DFT-HSE06 gives Pr₂Br₅ (No. 11) (remark: 4f levels left out) a theoretical band-gap energy of 0.9 eV. DFT-r2SCAN gives Ru₅Ir (No. 8) a real part of the dielectric function at 633 nm of 9.2 and an absorptive part ε2 of the complex permittivity for 633 nm light of 53. DFT-r2SCAN gives LiTi₂N₃ (No. 71) an average Bader charge of Li of 0.88 e, an average Bader charge of Ti of 2.07 e and an average Bader charge of N of -1.67 e. DFT-r2SCAN predicts that RhPt₁₂In₃ (No. 123) has a C11 of 293 GPa, a C12 of 192 GPa, a C13 of 196 GPa, a C33 of 295 GPa, a C44 of 80.4 GPa and a C66 of 80.9 GPa. DFT-r2SCAN predicts that Y₂TaCo₂ (No. 71) has a shear modulus μ of 30.6 GPa, a Young's modulus of 83.1 GPa, a transverse contraction ratio of 0.36, a density ρ of 8.16 g/cm³, a bulk modulus of 96.6 GPa and a universal anisotropy index A^U of 2.3. r2SCAN+rVV10 predicts that Li₂SnBr₄ (No. 12) has a dNN(Li–Br) of 2.56 angstrom and a dNN(Sn–Br) of 2.98 angstrom. DFT-r2SCAN predicts that D03 YMg3 (Fm-3m) has a number of electrons in occupied 4d states per Y atom of 3.1 and a centre of gravity of the occupied Y 4d states with respect to the Fermi energy of -1.41 eV. DFT-r2SCAN predicts that LaScPd₅Si₂ (No. 123) has a number of electrons in occupied 4d states per Pd atom of 9.3, a centre of gravity of the occupied Pd 4d states with respect to the Fermi energy of -3.56 eV, a number of electrons in occupied 3p states per Si atom of 3.0 and a centre of gravity of the occupied Si 3p states with respect to the Fermi energy of -3.85 eV.